Computed values

Compound & Space group & Theory & Result \\
\hline
LaAl$_{11}$ & I4$_{1}$/amd, tetragonal & r²SCAN & La 5d electron count per atom (filled states) 2.2; E$_{F}$-referenced center of mass of the occupied La 5d partial DOS -2.46 eV; La 4f electron count per atom (filled states) 0.2; E$_{F}$-referenced center of mass of the occupied La 4f partial DOS -1.22 eV; Al 3p electron count per atom (filled states) 2.1; E$_{F}$-referenced center of mass of the occupied Al 3p partial DOS -4.15 eV \\
Ti$_{10}$AuSb$_{5}$ & I422, tetragonal & r²SCAN & Sb 5p electron count per atom (filled states) 3.8; E$_{F}$-referenced center of mass of the occupied Sb 5p partial DOS -3.93 eV \\
CoPtSn$_{4}$ & P4/mmm, tetragonal & r²SCAN & Sn 5p electron count per atom (filled states) 2.6; E$_{F}$-referenced center of mass of the occupied Sn 5p partial DOS -3.95 eV \\
Sc$_{3}$ZrC$_{2}$S$_{2}$ & P3m1, trigonal & r²SCAN & Sc 3d electron count per atom (filled states) 1.7; Zr 4d electron count per atom (filled states) 2.8; C 2p electron count per atom (filled states) 3.5; E$_{F}$-referenced center of mass of the occupied C 2p partial DOS -2.52 eV; S 3p electron count per atom (filled states) 4.8; E$_{F}$-referenced center of mass of the occupied S 3p partial DOS -4.53 eV \\
KBaInBr6 & P-31c & r2SCAN+rVV10 & K 3p electron count per atom (filled states) 6.0; DOS-weighted average of E − E$_{VBM}$ over occupied K 3p states -11.88 eV; Ba 5p electron count per atom (filled states) 6.0; DOS-weighted average of E − E$_{VBM}$ over occupied Ba 5p states -11.21 eV; In 5s electron count per atom (filled states) 0.9; DOS-weighted average of E − E$_{VBM}$ over occupied In 5s states -5.44 eV \\
C$_{10}$H$_{15}$N$_{5}$O$_{6}$PbS$_{2}$ & P-1, triclinic & r2SCAN+rVV10 & Pb 6s electron count per atom (filled states) 1.9; DOS-weighted average of E − E$_{VBM}$ over occupied Pb 6s states -6.51 eV; Pb 6p electron count per atom (filled states) 1.1; DOS-weighted average of E − E$_{VBM}$ over occupied Pb 6p states -3.72 eV; C 2p electron count per atom (filled states) 2.4; DOS-weighted average of E − E$_{VBM}$ over occupied C 2p states -6.37 eV \\
Ra$_{2}$ZrSnO$_{6}$ & Fm-3m, cubic & r²SCAN & Zr 4d electron count per atom (filled states) 1.9; DOS-weighted average of E − E$_{VBM}$ over occupied Zr 4d states -2.57 eV; Sn 5s electron count per atom (filled states) 0.6; DOS-weighted average of E − E$_{VBM}$ over occupied Sn 5s states -6.09 eV; Sn 5p electron count per atom (filled states) 0.9; DOS-weighted average of E − E$_{VBM}$ over occupied Sn 5p states -3.52 eV \\
C$_{9}$H$_{12}$N$_{2}$O$_{5}$ & C2, monoclinic & r2SCAN+rVV10 & C 2p electron count per atom (filled states) 2.5; DOS-weighted average of E − E$_{VBM}$ over occupied C 2p states -5.79 eV; H 1s electron count per atom (filled states) 0.6; DOS-weighted average of E − E$_{VBM}$ over occupied H 1s states -6.61 eV; O 2p electron count per atom (filled states) 4.7; DOS-weighted average of E − E$_{VBM}$ over occupied O 2p states -4.27 eV \\
Sc$_{3}$IrAl$_{3}$Ge$_{2}$ & P-62m, hexagonal & r²SCAN & Sc 3d electron count per atom (filled states) 1.9; E$_{F}$-referenced center of mass of the occupied Sc 3d partial DOS -2.50 eV; Ir 5d electron count per atom (filled states) 8.1; E$_{F}$-referenced center of mass of the occupied Ir 5d partial DOS -3.56 eV; Al 3p electron count per atom (filled states) 2.3; E$_{F}$-referenced center of mass of the occupied Al 3p partial DOS -4.22 eV \\
Li$_{5}$Ca$_{7}$Sn$_{11}$ & Cmcm, orthorhombic & r²SCAN & Sn 5s electron count per atom (filled states) 1.6; E$_{F}$-referenced center of mass of the occupied Sn 5s partial DOS -6.99 eV; Sn 5p electron count per atom (filled states) 3.4; E$_{F}$-referenced center of mass of the occupied Sn 5p partial DOS -1.75 eV \\
Li$_{5}$ThP$_{3}$ & Cmcm, orthorhombic & r²SCAN & Th 6d electron count per atom (filled states) 2.5; Th 5f electron count per atom (filled states) 0.6; DOS-weighted average of E − E$_{VBM}$ over occupied Th 5f states -1.43 eV; P 3p electron count per atom (filled states) 4.4; DOS-weighted average of E − E$_{VBM}$ over occupied P 3p states -1.95 eV \\
Sc2Mg2Ag2CdTl & P-4m2 & r²SCAN & Tl 6s electron count per atom (filled states) 1.6; E$_{F}$-referenced center of mass of the occupied Tl 6s partial DOS -7.29 eV; Tl 6p electron count per atom (filled states) 3.2; E$_{F}$-referenced center of mass of the occupied Tl 6p partial DOS -2.47 eV \\
Cs$_{2}$Mg$_{2}$BiSb & P4mm, tetragonal & r2SCAN+rVV10 & Sb 5s electron count per atom (filled states) 1.8; DOS-weighted average of E − E$_{VBM}$ over occupied Sb 5s states -8.37 eV; Sb 5p electron count per atom (filled states) 4.9; DOS-weighted average of E − E$_{VBM}$ over occupied Sb 5p states -1.52 eV \\
CuC$_{10}$N$_{4}$H$_{4}$S$_{4}$Cl$_{2}$ & P-1, triclinic & r2SCAN+rVV10 & H 1s electron count per atom (filled states) 0.6; DOS-weighted average of E − E$_{VBM}$ over occupied H 1s states -7.05 eV; S 3p electron count per atom (filled states) 3.7; DOS-weighted average of E − E$_{VBM}$ over occupied S 3p states -4.69 eV; Cl 3p electron count per atom (filled states) 5.6; DOS-weighted average of E − E$_{VBM}$ over occupied Cl 3p states -2.93 eV \\
Ca$_{2}$Pt$_{4}$Al$_{3}$Sn & P-4m2, tetragonal & r²SCAN & Sn 5p electron count per atom (filled states) 2.9; E$_{F}$-referenced center of mass of the occupied Sn 5p partial DOS -3.72 eV \\
MoCoB & Pnma, orthorhombic & r²SCAN & Mo 4d electron count per atom (filled states) 5.1; E$_{F}$-referenced center of mass of the occupied Mo 4d partial DOS -3.45 eV; Co 3d electron count per atom (filled states) 7.8; E$_{F}$-referenced center of mass of the occupied Co 3d partial DOS -2.35 eV; B 2p electron count per atom (filled states) 2.6; E$_{F}$-referenced center of mass of the occupied B 2p partial DOS -4.28 eV \\
K$_{3}$YSc$_{2}$S$_{6}$ & C2/m, monoclinic & r²SCAN & K 3p electron count per atom (filled states) 6.0; DOS-weighted average of E − E$_{VBM}$ over occupied K 3p states -13.08 eV; Y 4d electron count per atom (filled states) 1.8; Sc 3d electron count per atom (filled states) 1.5; S 3p electron count per atom (filled states) 5.0; DOS-weighted average of E − E$_{VBM}$ over occupied S 3p states -1.67 eV \\
NaTlHgCl4 & P21/m & r2SCAN+rVV10 & Tl 6s electron count per atom (filled states) 2.0; DOS-weighted average of E − E$_{VBM}$ over occupied Tl 6s states -2.91 eV; Tl 6p electron count per atom (filled states) 0.7; Hg 5d electron count per atom (filled states) 10; DOS-weighted average of E − E$_{VBM}$ over occupied Hg 5d states -5.54 eV; Cl 3p electron count per atom (filled states) 5.6 \\
TiNbWIr & F-43m & r²SCAN & Ir 5d electron count per atom (filled states) 7.8; E$_{F}$-referenced center of mass of the occupied Ir 5d partial DOS -3.98 eV \\
YTiGe & P4/nmm, tetragonal & r²SCAN & Y 4d electron count per atom (filled states) 2.1; E$_{F}$-referenced center of mass of the occupied Y 4d partial DOS -1.78 eV; Ti 3d electron count per atom (filled states) 2.9; E$_{F}$-referenced center of mass of the occupied Ti 3d partial DOS -1.33 eV; Ge 4s electron count per atom (filled states) 1.4; E$_{F}$-referenced center of mass of the occupied Ge 4s partial DOS -8.60 eV \\
Rb$_{2}$YbNb$_{2}$O$_{7}$ & I4/mmm, tetragonal & r²SCAN & Nb 4d electron count per atom (filled states) 2.6; E$_{F}$-referenced center of mass of the occupied Nb 4d partial DOS -6.25 eV; O 2p electron count per atom (filled states) 4.9; E$_{F}$-referenced center of mass of the occupied O 2p partial DOS -4.86 eV \\
La$_{3}$IrGa & P-1, triclinic & r²SCAN & Ga 4s electron count per atom (filled states) 1.2; E$_{F}$-referenced center of mass of the occupied Ga 4s partial DOS -5.89 eV; Ga 4p electron count per atom (filled states) 2.2; E$_{F}$-referenced center of mass of the occupied Ga 4p partial DOS -1.41 eV \\
FrRb2Au3Sb2 & R-3m & r2SCAN+rVV10 & Rb 4p electron count per atom (filled states) 6.0; DOS-weighted average of E − E$_{VBM}$ over occupied Rb 4p states -11.84 eV; Au 5d electron count per atom (filled states) 9.8; DOS-weighted average of E − E$_{VBM}$ over occupied Au 5d states -3.51 eV; Sb 5s electron count per atom (filled states) 1.7; DOS-weighted average of E − E$_{VBM}$ over occupied Sb 5s states -8.60 eV \\
La$_{3}$Al$_{4}$Si$_{4}$ & Immm, orthorhombic & r²SCAN & Si 3p electron count per atom (filled states) 2.9; E$_{F}$-referenced center of mass of the occupied Si 3p partial DOS -3.68 eV \\
Ir4Ga3Al & P4/mmm & r²SCAN & Al 3p electron count per atom (filled states) 2.1; E$_{F}$-referenced center of mass of the occupied Al 3p partial DOS -5.76 eV \\
BiInV$_{2}$O$_{8}$ & P-3m1, trigonal & r²SCAN & In 5p electron count per atom (filled states) 0.6; DOS-weighted average of E − E$_{VBM}$ over occupied In 5p states -3.70 eV; V 3d electron count per atom (filled states) 2.9; DOS-weighted average of E − E$_{VBM}$ over occupied V 3d states -3.12 eV; O 2p electron count per atom (filled states) 4.8; DOS-weighted average of E − E$_{VBM}$ over occupied O 2p states -2.25 eV \\
B4C & Cm & r²SCAN & B 2p electron count per atom (filled states) 2.2; C 2p electron count per atom (filled states) 3.3; DOS-weighted average of E − E$_{VBM}$ over occupied C 2p states -4.72 eV \\
Ta$_{6}$NiAl$_{2}$ & P-62m, hexagonal & r²SCAN & Ta 5d electron count per atom (filled states) 4.0; E$_{F}$-referenced center of mass of the occupied Ta 5d partial DOS -2.13 eV; Ni 3d electron count per atom (filled states) 8.6; E$_{F}$-referenced center of mass of the occupied Ni 3d partial DOS -3.17 eV; Al 3p electron count per atom (filled states) 2.4; E$_{F}$-referenced center of mass of the occupied Al 3p partial DOS -2.86 eV \\
AlB2-type ThNi$_{2}$ & - & r²SCAN & Th 6d electron count per atom (filled states) 3.0; E$_{F}$-referenced center of mass of the occupied Th 6d partial DOS -2.75 eV; Th 5f electron count per atom (filled states) 0.5; E$_{F}$-referenced center of mass of the occupied Th 5f partial DOS -1.98 eV; Ni 3d electron count per atom (filled states) 8.8; E$_{F}$-referenced center of mass of the occupied Ni 3d partial DOS -2.07 eV \\
BiCoSe$_{2}$ & R-3m, rhombohedral & r²SCAN & Se 4p electron count per atom (filled states) 4.4; E$_{F}$-referenced center of mass of the occupied Se 4p partial DOS -3.64 eV \\
Zr6Cu7Zn16 & Fm-3m & r²SCAN & Zr 4d electron count per atom (filled states) 3.5; E$_{F}$-referenced center of mass of the occupied Zr 4d partial DOS -1.71 eV; Cu 3d electron count per atom (filled states) 9.8; E$_{F}$-referenced center of mass of the occupied Cu 3d partial DOS -3.35 eV; Zn 3d electron count per atom (filled states) 10; E$_{F}$-referenced center of mass of the occupied Zn 3d partial DOS -7.47 eV \\
LaNiGe$_{3}$ & Cmmm, orthorhombic & r²SCAN & Ge 4s electron count per atom (filled states) 1.4; E$_{F}$-referenced center of mass of the occupied Ge 4s partial DOS -8.73 eV; Ge 4p electron count per atom (filled states) 2.7; E$_{F}$-referenced center of mass of the occupied Ge 4p partial DOS -3.23 eV \\